Sc$_4$HfN$_5$ (3 1 0) surface in I4/m / r2SCAN meta-GGA / surface energy: 1.47 J/m2
Pb$_{15}$CrS$_{32}$ (1 1 2) surface in I4 / r2SCAN meta-GGA / surface energy: 0.28 J/m2
Cs$_6$SnO (11$\bar{2}$6) surface in R3m / r2SCAN+rVV10 (remark: perhaps lowered by a distortion) / surface energy: 0.22 J/m2
orthorhombic PdSn (1 1 1) surface / r2SCAN meta-GGA / surface energy: 1.02 J/m2
ZnIn16Al14SiP32 in P1, (110) surface / r2SCAN+rVV10 / surface energy: 1.00 J/m2
Mg$_2$ZnO$_3$ (1 1 2) surface in P4/mmm / r2SCAN meta-GGA / surface energy: 2.83 J/m2
YHf$_2$N$_3$ (10$\bar{1}$3) surface in P$\bar{3}$m1 / r2SCAN meta-GGA / surface energy: 1.78 J/m2
ordered Hg$_{0.5}$Cd$_{0.5}$Te (1 0 1) surface in I$\bar{4}$2d / r2SCAN+rVV10 / surface energy: 0.40 J/m2
Cu$_{24}$Al$_7$Sn (3 3 1) surface in Fm$\bar{3}$m / r2SCAN meta-GGA / surface energy: 1.61 J/m2
Nb4Pt4In3Ga in P-43m, (100) surface / DFT (PBEsol) (remark: may be polar) / surface energy: 2.13 J/m2
OsSi$_2$P$_4$ (1 1 0) surface in Pc / r2SCAN meta-GGA (remark: may be polar) / surface energy: 1.41 J/m2
Hf$_2$Ta$_4$Rh$_7$Sb$_6$As (1 0 $\bar{1}$) surface in P1 / r2SCAN meta-GGA (remark: may be polar) / surface energy: 1.78 J/m2
Ba$_3$PtO$_4$ (2 1 3) surface in I4/mmm / r2SCAN meta-GGA (remark: may be polar) / surface energy: 0.79 J/m2
Au1 In2 Pd1 Rh1 in Cmmm, No. 65, (511) surface plane / r2SCAN+rVV10 / surface energy: 1.24 J/m2
Li$_{17}$N$_6$H (11$\bar{2}$1) surface in P31m / r2SCAN meta-GGA (remark: may be polar) / surface energy: 0.78 J/m2
NaMo$_3$O$_2$N$_2$ (2 0 $\bar{1}$) surface in P2$_1$/m / DFT (PBEsol) (remark: perhaps lowered by a distortion) / surface energy: 2.03 J/m2